compound  theory  interfacial energy per unit area (γ_int) [J/m^2]
nickel monosilicide/CdZnTe2(001) Schottky junction  DFT-r2SCAN  1.33
zirconium/aluminum antimonide (001) Schottky junction  DFT-r2SCAN  -0.324
strontium/cadmium sulfide (000-1) Schottky junction  DFT-r2SCAN  -4.73
Sr5Ge3/germanium(111) Schottky junction  DFT-r2SCAN  0.133
Ba on Cd2SeTe(110)  DFT-r2SCAN  -3.56
palladium monosilicide/silicon(001) Schottky junction  DFT-r2SCAN  1.03
Pd on Si(110)  DFT-r2SCAN  -4.03
PdIn on BeTe(110)  DFT-r2SCAN  0.827
sodium/gallium antimonide (001) Schottky junction  DFT-r2SCAN  -1.29
Ir on Ga2AsSb(001)  DFT-r2SCAN  0.722
nickel monosilicide/Cd2SeTe(110) Schottky junction  DFT-r2SCAN  1.32
gadolinium monosilicide/cadmium sulfide (0001) Schottky junction  DFT-r2SCAN  -1.42
Ru2Si/boron phosphide (001) Schottky junction  DFT-r2SCAN  1.29
PtGe2 on Ge(110)  DFT-r2SCAN  0.565
cadmium/zinc selenide (110) Schottky junction  DFT-r2SCAN  0.0524
CaSi on Ga2AsSb(001)  DFT-r2SCAN  -0.391